formula, space group, system, theory, remark, result
Al2SbAs, P-4m2, "K on Al's site, an ordered alloy", r²SCAN+rVV10 with HSE06 band edges, a further charge may be stable, most positive thermodynamically stable charge state 1 e; lowest charge state that is stable -2 e
the gas-phase oxidative addition Rh(Me-amd)(CO)2 + HF → RhH(Me-amd)F(CO)2, -, "Me-amd: N,N'-dimethylacetamidinate", ωB97M-V//ωB97X-D3(BJ), this method missed its lab check on activation energies, activation enthalpy at 298 K relative to the separated reactants on the singlet surface 160.6 kJ mol⁻¹
baddeleyite (zirconia), -, "Cl–La complex (Cl(O)–La(Zr)), charge -1, spin 1/2, on the O site with 3 Zr at a mean 2.09 Å, about C1 symmetry, nucleus: O with 4 Zr at 2.13 to 2.23 Å, 2.13 Å from the atom with the most spin", HSE06, -, ¹⁷O isotropic hyperfine coupling constant 0.26 MHz; uniaxial hyperfine constant b of the oxygen-17 nucleus (A∥ = a + 2b) -3.15 MHz; ¹⁷O quadrupolar coupling constant CQ -1.06 MHz; electric field gradient asymmetry parameter 0.77; net unpaired spin inside the atomic Voronoi polyhedron 0.041 electrons; l = 1 component of the spin population in the atom's PAW sphere 0.004 electrons
"one Hf atom on free-standing monolayer 1H-MoTe2 with two Te vacancies, one in each face and as close as they can be", -, -, HSE06+rVV10 on r²SCAN+rVV10 geometries, "the same calculation in r2SCAN+rVV10 missed its lab check; at its deepest site the atom has taken the place of one Mo, which it pushed off", "binding strength at the deepest site, measured from the isolated atom (positive if bound) 7.43 eV; ΔE at the most stable site, relative to an adatom on the defect-free sheet -5.22 eV"
insertion reaction NbF5 + GeH2 → Nb(GeH2F)F4 in the gas phase, -, -, ωB97X-D3(BJ), -, "entropy of the singlet transition state for step 2 of 2 relative to the separated reactants at 298 K and 1 bar -154.9 J/(mol K); ΔZPVE (TS minus isolated reactants, singlet PES, step 2 of 2) 12.9 kJ mol⁻¹"
β-Si3N4(0001) with NH2 and NH coverages of 6.0 and 6.0 nm⁻², -, "band of the symmetric N-H stretch of weakly hydrogen-bonded NH2 bonded to Hf and Si (2 modes per cell) at the reacting site after the step N-H* + N-HfCl3* → (N)2HfCl2* + HCl (earlier: HfCl4 binds at N-H and loses Cl as HCl), A_cell = 1.5 nm²", r²SCAN+rVV10, such values missed their lab check in r2SCAN+rVV10; the product may have lower forms, intensity-weighted ⟨ν̃_harm⟩ 3401 1/cm; harmonic frequency with H replaced by D 2465 1/cm
HfCp(NMe2)3 adsorbed on bare In0.5Ga0.5As(110), -, "coverage 0.51 per nm², intact", RPBE-D3//r²SCAN+rVV10, the same calculation in r2SCAN+rVV10 missed its lab check; the alloy is an ordered stand-in, ΔE_ads (negative means binding) -1.08 eV
m-hafnium oxide, -, "Sr–H complex (Sr(Hf)–H(i)), charge 0, spin 1/2, about C1 symmetry, nucleus: Hf with 7 O at 2.04 to 2.23 Å, 3.06 Å from the atom with the most spin", HSE06, this charge is never the stable one; the isotropic part lacks core polarization, hafnium-177 hyperfine interaction tensor eigenvalue closest to zero -6.56 MHz; principal component of A(¹⁷⁷Hf) with the second-largest magnitude -6.67 MHz; principal component of A(¹⁷⁷Hf) with the largest absolute value -7.55 MHz
B4 zinc oxide, -, "Cu–Ga complex (Cu(Zn)–Ga(Zn)), charge +1, spin 1/2, about C1 symmetry, nucleus: O with 4 Zn at 1.97 to 1.98 Å, 4.97 Å from the atom with the most spin", PBEsol on HSE06 geometries, -, ¹⁷O isotropic hyperfine coupling constant -1.95 MHz; uniaxial hyperfine constant b of the oxygen-17 nucleus (A∥ = a + 2b) -1.66 MHz; ¹⁷O quadrupolar coupling constant CQ -0.55 MHz; net unpaired spin inside the atomic Voronoi polyhedron 0.010 electrons
cuprite cuprous oxide, -, "Na–Na complex (Na(Cu)–Na(Cu)), in the q = 0 charge state", r²SCAN, such values missed their lab check, "O 1s core-electron binding energy shift ΔCEBE referenced to defect-free bulk (initial-state model, mean of 2 atoms at a distance of 1.9 Å from the defect centre) -0.69 eV; O 1s XPS binding energy shift from the pristine host (initial-state approximation, one atom 2.7 Å away from the defect center) -0.97 eV; O 1s XPS binding energy shift from the pristine host (initial-state approximation, one atom 2.8 Å away from the defect center) -0.98 eV; O 1s core-electron binding energy shift ΔCEBE referenced to defect-free bulk (initial-state model, mean of 2 atoms at a distance of 4.1 Å from the defect centre) -0.03 eV"
amorphous indium-zinc oxide (1:2 In:Zn), -, "O atom (bonded to 1 In and 3 Zn; 3.10 Å from the defect) at an O vacancy (charge 0; the missing O was bonded to 1 In and 3 Zn; nearest metals Zn at 1.7 Å, Zn at 1.8 Å, In at 2.2 Å, Zn at 2.7 Å and In at 3.0 Å)", HSE06 on r²SCAN geometries, such values missed their lab check; a learned potential made the glass; it may ionize in a larger cell; includes a lasting rearrangement of the glass, C_Q(¹⁷O) 2.68 MHz
B3 aluminum antimonide, -, Nb-on-Al substitution (Nb(Al)), r²SCAN+rVV10, -, dNN(Nb–Al) at q = -2 2.66 Å; displacement of Nb from the lattice site in charge state -2 2.57 Å
InGaZnO4 (amorphous), -, "reaction Ga-O + CH3OH → Ga-OCH3 + H-O of one molecule with one Ga-O bond, activated complex at one 1.84 Å bond selected for a low-lying TS, attacked Ga centre with 4 O ligands, departing O linked to 3 Ga at 114° and 152° to that bond", r²SCAN+rVV10, a learned potential made the glass; other bonds change too; the attacked bond doesn't fully break; a higher saddle may lie on the way, partial charge of the attacked gallium from Bader analysis 1.89 e; net Bader charge on the departing O -1.31 e; net Bader charge on the reacting molecule's O -1.25 e; partial charge (Bader) on the transferred H 0.63 e
polar o-ZrO2 co-doped with cation-site Al (3.12%) and anion-site H (1.56%), -, "no applied stress, random alloy modelled by one Zr31AlO63H SQS, single-domain, axis convention: 1 the longest axis, 3 parallel to P on the fluorite-referenced branch", r²SCAN, not checked against measurements, elastic stiffness coefficient c44 (Voigt notation) 85 GPa; elastic stiffness coefficient c55 (Voigt notation) 77 GPa; elastic stiffness coefficient c66 (Voigt notation) 115 GPa
"near-interface Si dangling bond (back bonds to two Si, one O) with S added, HfO2/SiO2 on Si(001)", -, "0.6 Å deep in Si, interface 1, top SiO2/Si(001) interface", TASK, one site in one model; one charge is only metastable; a lower structure may be missing; the passivant also bonds to other atoms; a nearby site is lower; a lower state of another sort isn't counted; its rebonding leaves an atom further out short of a bond; the same calculation in HSE06 missed its lab check, (+1/0) charge transition level above the Si VBM -0.90 eV
O vacancy defect near the interface of an amorphous SiO2 film with a β-Ga2O3(010) substrate, -, "2.4 Å from interface 1 on the β-Ga2O3 side, 4-fold Ga-coordinated site", HSE06, one site in one model, net magnetic moment (spin only) in charge state +2 0.00 μB; minimum Ga–Ga distance across the vacancy (q = +2) 3.22 Å